Simulation summary

Crystal  Case  Method  Remark  Quadrupole coupling C_Q of ¹⁷O [MHz]
low-density amorphous structure of InGaZnO4 at 4.75 grams per cubic centimetre  O atom (bonded to 1 In and 3 Zn; 3.35 Å from the defect) at an O vacancy (charge 0; the missing O was bonded to 3 In; nearest metals In at 1.7 Å, In at 1.9 Å, In at 2.0 Å, Zn at 3.1 Å and Zn at 3.4 Å)  LAK on r²SCAN geometries  such values missed their lab check; a learned potential made the glass  -1.17